{"formula": "Rh", "sg": "Fm-3m", "case": "free-standing 0.38 nm thick (100) film, 2 atomic layers, 300 K, current along [001]", "xc": "RPBE on rescaled r2SCAN geometries", "remark": "not checked against measurements; functionals differ widely on its moments", "ballistic conductance per unit width [G₀/nm]": 11.1, "ballistic Landauer conductance per cross-sectional area G/A [×10¹⁵ S/m²]": 2.23, "specific ballistic conductance (G/A) divided by its bulk value": 0.960, "conductivity relative to bulk at the same constant relaxation time": 0.647, "G↑/(G↑ + G↓) in the ballistic limit (↑ = majority spin) [%]": 41}
{"formula": "hexagonal molybdenum monophosphide", "sg": "P6̄m2", "case": "unsupported (112̄0) film with a thickness of 1.13 nm, made, at 300 K, for charge transport in the [0001] direction in a slab of 7 atomic planes", "xc": "PBEsol + non-self-consistent spin-orbit coupling on rescaled r2SCAN geometries", "remark": "not checked against measurements; functionals differ widely on its moments", "Sharvin conductance per unit width with E_F shifted by -0.2 eV [G₀/nm]": 9.30, "Sharvin conductance per unit width with E_F shifted by -0.1 eV [G₀/nm]": 7.67, "Sharvin conductance per unit width with E_F shifted by +0.1 eV [G₀/nm]": 8.50, "Sharvin conductance per unit width with E_F shifted by +0.2 eV [G₀/nm]": 8.94}
{"formula": "cubic molybdenum", "sg": "Im3̄m", "case": "unsupported (100) film with a thickness of 0.63 nm, made, slab of 4 atomic layers, ordered N adlayer (10.1 atoms/nm²) on the top surface, 300 K, transport along [011]", "xc": "RPBE on rescaled r2SCAN geometries", "remark": "not checked against measurements; functionals differ widely on its moments", "ballistic conductance per unit width [G₀/nm]": 10.4, "ballistic Landauer conductance per cross-sectional area G/A [×10¹⁵ S/m²]": 1.27, "specific ballistic conductance (G/A) divided by its bulk value": 1.09, "conductivity relative to bulk at the same constant relaxation time": 0.529, "G↑/(G↑ + G↓) in the ballistic limit (↑ = majority spin) [%]": 55, "ballistic conductance relative to the clean film along the same crystal direction": 1.06}
{"formula": "cubic copper", "sg": "Fm3̄m", "case": "unsupported (100) film with a thickness of 3.04 nm, made, at 300 K, for charge transport in the [001] direction in a slab of 17 atomic planes", "xc": "PBEsol on rescaled r2SCAN geometries", "remark": "not checked against measurements", "Sharvin conductance per unit width with E_F shifted by -0.2 eV [G₀/nm]": 40.6, "Sharvin conductance per unit width with E_F shifted by -0.1 eV [G₀/nm]": 41.8, "Sharvin conductance per unit width with E_F shifted by +0.1 eV [G₀/nm]": 43.3, "Sharvin conductance per unit width with E_F shifted by +0.2 eV [G₀/nm]": 43.5}
{"formula": "hexagonal elemental ruthenium", "sg": "P6₃/mmc", "case": "unsupported (101̄0) film with a thickness of 0.7 nm, made, 6 atomic planes, Ru termination top and bottom with bulk-truncated d_12 = 0.78 Å, ordered F adsorption on the top side, coverage 8.7 atoms/nm², 300 K, I ∥ [0001]", "xc": "RPBE on rescaled r2SCAN geometries", "remark": "not checked against measurements; functionals differ widely on its moments", "ballistic conductance per unit width [G₀/nm]": 8.29, "ballistic Landauer conductance per cross-sectional area G/A [×10¹⁵ S/m²]": 0.904, "specific ballistic conductance (G/A) divided by its bulk value": 0.548, "conductivity relative to bulk at the same constant relaxation time": 0.232, "G↑/(G↑ + G↓) in the ballistic limit (↑ = majority spin) [%]": 53, "ballistic conductance relative to the clean film along the same crystal direction": 0.680}
{"formula": "cubic iridium", "sg": "Fm3̄m", "case": "unsupported (111) film with a thickness of 1.11 nm, made, slab of 5 atomic layers, ordered O adlayer (7.8 atoms/nm²) on the top surface, 300 K, transport along [12̄1]", "xc": "PBEsol + non-self-consistent spin-orbit coupling on rescaled r2SCAN geometries", "remark": "not checked against measurements", "ballistic conductance per unit width [G₀/nm]": 19.9, "ballistic Landauer conductance per cross-sectional area G/A [×10¹⁵ S/m²]": 1.39, "specific ballistic conductance (G/A) divided by its bulk value": 0.724, "conductivity relative to bulk at the same constant relaxation time": 0.486, "ballistic conductance relative to the clean film along the same crystal direction": 0.810}
{"formula": "cubic cobalt disilicide", "sg": "Fm3̄m", "case": "unsupported (111) film with a thickness of 3.07 nm, made, conduction along [12̄1] at 300 K, slab of 30 atomic layers cleaved to leave Si 0.77 Å above the underlying Co plane on each face, ordered array of 8.2 N adatoms per nm² on the upper face", "xc": "DFT-r2SCAN", "remark": "not checked against measurements; the adsorbed layer is unstable against desorbing as molecules", "Sharvin conductance per unit width with E_F shifted by -0.2 eV [G₀/nm]": 30.3, "Sharvin conductance per unit width with E_F shifted by -0.1 eV [G₀/nm]": 28.9, "Sharvin conductance per unit width with E_F shifted by +0.1 eV [G₀/nm]": 26.5, "Sharvin conductance per unit width with E_F shifted by +0.2 eV [G₀/nm]": 24.6}
{"formula": "orthorhombic nickel monosilicide", "sg": "Pnma", "case": "unsupported (001) film with a thickness of 3.06 nm, made, slab of 44 atomic planes cleaved to leave Si 0.59 Å above the underlying Ni plane on each face, conduction along [010] at 300 K", "xc": "DFT-r2SCAN", "remark": "not checked against measurements; a slightly lower magnetic state may exist", "ballistic conductance per unit width [G₀/nm]": 20.2, "ballistic Landauer conductance per cross-sectional area G/A [×10¹⁵ S/m²]": 0.510, "specific ballistic conductance (G/A) divided by its bulk value": 0.901, "conductivity relative to bulk at the same constant relaxation time": 0.777}
{"formula": "RuAl", "sg": "Pm-3m", "case": "free-standing 1.48 nm thick (110) film, 7 atomic layers, 300 K, current along [1-10]", "xc": "PBEsol + non-self-consistent spin-orbit coupling on rescaled r2SCAN geometries", "remark": "not checked against measurements; functionals differ widely on its moments", "ballistic conductance per unit width [G₀/nm]": 15.6, "ballistic Landauer conductance per cross-sectional area G/A [×10¹⁵ S/m²]": 0.821, "specific ballistic conductance (G/A) divided by its bulk value": 0.615, "conductivity relative to bulk at the same constant relaxation time": 0.501}
{"formula": "cubic platinum", "sg": "Fm3̄m", "case": "unsupported (110) film with a thickness of 3.05 nm, made, at 300 K, for charge transport in the [001] direction in a slab of 22 atomic planes", "xc": "RPBE on rescaled PBEsol geometries", "remark": "not checked against measurements", "Sharvin conductance per unit width with E_F shifted by -0.2 eV [G₀/nm]": 66.8, "Sharvin conductance per unit width with E_F shifted by -0.1 eV [G₀/nm]": 68.3, "Sharvin conductance per unit width with E_F shifted by +0.1 eV [G₀/nm]": 53.1, "Sharvin conductance per unit width with E_F shifted by +0.2 eV [G₀/nm]": 42.8}
{"formula": "cubic scandium trialuminide", "sg": "Pm3̄m", "case": "unsupported (111) film with a thickness of 0.71 nm, made, at 300 K, for charge transport in the [101̄] direction in a slab of 3 atomic planes", "xc": "RPBE on rescaled r2SCAN geometries", "remark": "not checked against measurements", "Sharvin conductance per unit width with E_F shifted by -0.2 eV [G₀/nm]": 5.12, "Sharvin conductance per unit width with E_F shifted by -0.1 eV [G₀/nm]": 2.93, "Sharvin conductance per unit width with E_F shifted by +0.1 eV [G₀/nm]": 4.48, "Sharvin conductance per unit width with E_F shifted by +0.2 eV [G₀/nm]": 5.00}